First-principles data

formula & space group & case & experiment & theory & remark & result \\
\hline
BiI6InK2 & R-3, rhombohedral & - & - & DFT (PBEsol) & - & C33 15.69 GPa; C44 7.74 GPa; polycrystalline Poisson's ratio ν (Hill average) 0.349; polycrystalline P-wave velocity 2.132 km/s; isotropic aggregate VS 1.026 km/s; Debye temperature from elastic wave velocities 96.24 K \\
Br6HfTl2 & C2/m, monoclinic & - & - & GAM & - & V/N 36.4 Å^3/atom \\
Ba3La & P4/mmm & - & - & WC & - & enthalpy of formation 0.11 eV per atom \\
Al6Pt4RhRu & I4/mmm, tetragonal & - & - & vdW-DF3-opt1 & - & enthalpy of formation -0.94 eV per atom \\
InGa2TeSe2 & P3m1 & +1.2% biaxial strain in the (0001) plane & - & r²SCAN+D3(BJ) & - & strain component in the direction normal to (0001) -0.869 % \\
α-Hf & - & (10-10) plane strained biaxially by +0.5% & unstrained Hf (α, P63/mmc): density 13.1 g/cm³ (300 K); unstrained Hf (α, hcp, P63/mmc): a = 3.188, c = 5.042 Å (273 K) & r2SCAN meta-GGA & - & unit-cell edge length c 5.065 Å; volumetric mass density 13.19 g/cc; mean nearest-neighbour distance 3.134 Å; minimum distance from Hf to its nearest neighbors 3.134 Å; longest Hf bond length in the first coordination shell 3.215 Å; strain component in the direction normal to (10-10) -0.360 % \\
AlAsGa2N2 & P3m1, trigonal & at 4 gigapascals & - & r2SCAN meta-GGA & - & average DOS within approximately ±0.4 eV of the Fermi level 0.104 states/eV per atom \\
KNO2 & Imm2 & - & KNO2 (rhombic): formation enthalpy -88.39 kcal/mol, or -0.9582 eV/atom (298 K) & MACE-MPA-0 (machine-learned potential) & - & enthalpy of formation -1.11 eV per atom \\
Ge2Ni6Si & P-6, hexagonal & - & - & MACE-MPA-0 (machine-learned potential) & without LO-TO splitting & top zone-centre optical mode 360 1/cm \\
CrCoPd2 & P4/mmm & - & - & r²SCAN+SOC & - & average DOS within approximately ±0.2 eV of the Fermi level 0.925 states/eV per atom; highest spin moment of any atom 3.382 Bohr magnetons; largest orbital moment magnitude on any atom 0.077 Bohr magnetons \\
AlNi7 & I4/mmm, tetragonal & (100) plane strained biaxially by -0.75% & - & DFT (PBEsol) & - & net magnetic moment μ 0.32 μB per atom \\
Cs3FH2 & P-3m1, trigonal & - & - & vdW-DF-cx & - & polycrystalline shear modulus in the Voigt-Reuss-Hill approximation 9.29 GPa; E_VRH 22.77 GPa; C11 25.65 GPa; C12 6.93 GPa; C13 9.04 GPa \\